Ba$_3$Ag$_4$Cd$_4$ in Immm
functional: r2SCAN meta-GGA
ΔH$_f$: -0.29 eV/atom

SnV6O12 in R-3
functional: r2SCAN meta-GGA
crystal elongation from the Wulff construction: 1
degree of flatness of the equilibrium particle shape: 1.03
mean surface energy of the equilibrium morphology: 0.933 J/m2
formation energy ΔE$_f$ for a 5 nm crystallite: -2.401 eV/atom

HfZrP in Pnnm, (100) facet
functional: the study of adsorption in HSE06+D4 (starting from r2SCAN's structures)
HSE06+D4 adsorption energy of hydrogen: -1.432 eV

LiNi2Ga in I4/mmm
functional: r2SCAN meta-GGA
density ρ: 7.23 g/cm^3
energy relative to competing phases: -20 meV atom⁻¹
E$_{coh}$: 3.73 eV/atom
DOS(E$_F$): 0.29 per eV per atom

Na$_3$YSi$_2$O$_7$ in P6$_3$
functional: r2SCAN meta-GGA
ΔH$_f$: -2.90 eV/atom

Li$_5$InSe$_4$ in Pmmn
functional: DD-r2SCANH with spin-orbit coupling
energy by which the lowest direct gap exceeds the band gap with the DD-r2SCANH functional: 0.00 eV

AgS$_2$ in Pa$\bar{3}$
functional: r2SCAN+rVV10
density ρ: 4.89 g/cm^3
energy relative to competing phases: -39 meV atom⁻¹
E$_{coh}$: 3.20 eV/atom
DOS(E$_F$): 0.44 per eV per atom

Ca$_3$BN$_3$ in P4/mmm
functional: r2SCAN meta-GGA
density ρ: 2.82 g/cm^3
energy relative to competing phases: -53 meV atom⁻¹
E$_{coh}$: 5.10 eV/atom

PbSnTe$_2$ in P4/mmm, (001) facet
functional: r2SCAN meta-GGA
specific surface energy: 0.21 J/m2

CdAl4As4S in R3m, (11-20) surface
functional: band alignment in G0W0 (on r2SCAN's bands)
IP (G0W0): 6.35 eV
EA (G0W0, most stable surface): 3.67 eV

TbSeBr in Pmmn
functional: rev-vdW-DF2
ΔH$_f$: -1.91 eV/atom

Ca2Al2Ge3 in C2/m
functional: r2SCAN meta-GGA
ΔH$_f$: -0.52 eV/atom

YZrSb in I4/mmm
functional: r2SCAN meta-GGA
remark: the magnetic order is undecided
maximum local magnetic moment: 0.10 Bohr magnetons
J$_s$: 0.06 T
unsigned degree of spin polarisation at E$_F$: 26 %
ferromagnetic stabilization energy relative to the lowest competing magnetic order: 0.0 meV per magnetic atom

AgCu$_3$In$_4$Se$_8$ in P1
functional: a search for surface states (r2SCAN+rVV10, from the crystal's gap and with no slab)
remark: with no slab calculated
semilocal-DFT surface bandgap: 0.00 eV

Fe$_4$Pt in I4/m, (001) facet
functional: r2SCAN meta-GGA
specific surface energy: 2.37 J/m2

Ca2Ta2O7 in Fd-3m
functional: the study of doping limits (r2SCAN, against HSE06's band edges)
n-type Fermi-level pinning position below the conduction band edge: 0.45 eV
p-type doping limit above the VBM: 0.81 eV